DFT results

At the r²SCAN+rVV10 level, InSe on HfNI shows an interface binding energy of 13.3 meV Å⁻², a d_interlayer of 3.65 angstrom and an interfacial dipole of 0.0996 eV.
According to r²SCAN+rVV10, WSeS/PtSeTe bilayer has an interface binding energy of 16.0 meV Å⁻², a d_interlayer of 3.57 angstrom and an interfacial dipole of 0.110 eV.
According to r²SCAN+rVV10, WSi2N4/GaSe bilayer has an interface binding energy of 16.1 meV Å⁻², a d_interlayer of 3.43 angstrom and an interfacial dipole of -0.109 eV.
At the r²SCAN+rVV10 level, SrFI/GaTe bilayer shows an interface binding energy of 9.66 meV Å⁻², a d_interlayer of 3.87 angstrom and an interfacial dipole of -0.0531 eV.
At the r²SCAN+rVV10 level, ScOBr/SnSe2 bilayer shows an interface binding energy of 10.2 meV Å⁻², a d_interlayer of 3.56 angstrom and an interfacial dipole of -0.0461 eV.
According to r²SCAN+rVV10, ZrS3/ZrNCl bilayer has an interface binding energy of 14.1 meV Å⁻², a d_interlayer of 3.36 angstrom and an interfacial dipole of 0.0251 eV.
According to r²SCAN+rVV10, WSe2/PbI2 bilayer has an interface binding energy of 11.8 meV Å⁻², a d_interlayer of 3.66 angstrom and an interfacial dipole of 0.0403 eV.
According to r²SCAN+rVV10, antimonene/GaSe bilayer has an interface binding energy of 11.1 meV Å⁻², a d_interlayer of 3.74 angstrom and an interfacial dipole of 0.0535 eV.
At the r²SCAN+rVV10 level, MoSi2N4/BiTeBr bilayer shows an interface binding energy of 13.8 meV Å⁻², a d_interlayer of 3.34 angstrom and an interfacial dipole of -0.0633 eV.
At the r²SCAN+rVV10 level, GaSe/ZrNBr bilayer shows an interface binding energy of 12.7 meV Å⁻², a d_interlayer of 3.60 angstrom and an interfacial dipole of 0.0392 eV.
At the r²SCAN+rVV10 level, ScOBr on Cu2WS4 shows an interface binding energy of 9.59 meV Å⁻², a d_interlayer of 3.40 angstrom and an interfacial dipole of -0.0208 eV.
According to r²SCAN+rVV10, BiOCl/MgAl2Se4 bilayer has an interface binding energy of 11.2 meV Å⁻², a d_interlayer of 3.49 angstrom and an interfacial dipole of -0.0398 eV.
According to r²SCAN+rVV10, PtSe2 on MgPSe3 has an interface binding energy of 13.0 meV Å⁻², a d_interlayer of 3.53 angstrom and an interfacial dipole of 0.113 eV.
At the r²SCAN+rVV10 level, LaOCl/HfNCl bilayer shows an interface binding energy of 11.4 meV Å⁻², a d_interlayer of 3.28 angstrom and an interfacial dipole of 0.0122 eV.
According to r²SCAN+rVV10, ZrNBr on In2Se3-tet has an interface binding energy of 12.3 meV Å⁻², a d_interlayer of 3.54 angstrom and an interfacial dipole of -0.0521 eV.
At the r²SCAN+rVV10 level, InOCl/MoO3 bilayer shows an interface binding energy of 6.69 meV Å⁻², a d_interlayer of 2.96 angstrom and an interfacial dipole of -0.0112 eV.
According to r²SCAN+rVV10, Ca(OH)2/Mo0.75W0.25S2 bilayer has an interface binding energy of 13.8 meV Å⁻², a d_interlayer of 2.37 angstrom and an interfacial dipole of -0.166 eV.
At the r²SCAN+rVV10 level, SnS/GaS bilayer shows an interface binding energy of 14.9 meV Å⁻², a d_interlayer of 3.47 angstrom and an interfacial dipole of 0.0536 eV.
At the r²SCAN+rVV10 level, MoTeSe/MoSe2 bilayer shows an interface binding energy of 17.4 meV Å⁻², a d_interlayer of 3.52 angstrom and an interfacial dipole of 0.0338 eV.
At the r²SCAN+rVV10 level, ZrNBr on MoSe2 shows an interface binding energy of 15.0 meV Å⁻², a d_interlayer of 3.55 angstrom and an interfacial dipole of -0.0717 eV.
According to r²SCAN+rVV10, HgI2/PdSe2 bilayer has an interface binding energy of 10.3 meV Å⁻², a d_interlayer of 3.47 angstrom and an interfacial dipole of -0.0281 eV.
According to r²SCAN+rVV10, CF/Bi2Te2Se bilayer has an interface binding energy of 12.1 meV Å⁻² and a d_interlayer of 3.24 angstrom.
At the r²SCAN+rVV10 level, HfSe3/BiTeI bilayer shows an interface binding energy of 13.0 meV Å⁻², a d_interlayer of 3.63 angstrom and an interfacial dipole of -0.0236 eV.
At the r²SCAN+rVV10 level, PbO/In2Se3-down bilayer shows an interface binding energy of 10.5 meV Å⁻², a d_interlayer of 3.68 angstrom and an interfacial dipole of -0.148 eV.
According to r²SCAN+rVV10, SnS2/GeS bilayer has an interface binding energy of 15.4 meV Å⁻², a d_interlayer of 3.29 angstrom and an interfacial dipole of 0.0714 eV.
According to r²SCAN+rVV10, Ca(OH)2/GeSe bilayer has an interface binding energy of 15.0 meV Å⁻², a d_interlayer of 2.31 angstrom and an interfacial dipole of -0.285 eV.
At the r²SCAN+rVV10 level, CdBr2 on ZrSeS shows an interface binding energy of 11.1 meV Å⁻², a d_interlayer of 3.40 angstrom and an interfacial dipole of -0.0571 eV.
According to r²SCAN+rVV10, PtSTe/MoSe2 bilayer has an interface binding energy of 16.0 meV Å⁻², a d_interlayer of 3.71 angstrom and an interfacial dipole of -0.0698 eV.
At the r²SCAN+rVV10 level, BiClTe/MoS2 bilayer shows an interface binding energy of 14.0 meV Å⁻² and a d_interlayer of 3.57 angstrom.
At the r²SCAN+rVV10 level, GeS/MoTeS bilayer shows an interface binding energy of 19.2 meV Å⁻², a d_interlayer of 3.20 angstrom and an interfacial dipole of -0.128 eV.
According to r²SCAN+rVV10, HfNBr/PtSe2 bilayer has an interface binding energy of 13.6 meV Å⁻², a d_interlayer of 3.55 angstrom and an interfacial dipole of -0.109 eV.
At the r²SCAN+rVV10 level, PtSTe/HfS2 bilayer (remark: unreliable, as it has next to no gap) shows an interface binding energy of 14.7 meV Å⁻², a d_interlayer of 3.56 angstrom and an interfacial dipole of -0.209 eV.